Computed values

According to HISS, Ge on Si's site near the interface of SiO2 on Si0.5Ge0.5(001) strained to Si (site in the amorphous SiO2 film, 3.0 Å off interface 1, CN = 4 (O)) (remark: one site in one model; shallow levels aren't counted) has a stable charge across the gap of Si0.5Ge0.5 of 0.00 e. At the HISS level, a Ge vacancy with added 4 H near the interface of pseudomorphic Si0.5Ge0.5 on Si(001) (3.5 Å deep in Si0.5Ge0.5, measured from interface 1) (remark: one site in one model; shallow levels aren't counted) shows a stable charge across the gap of Si0.5Ge0.5 of 0.00 e.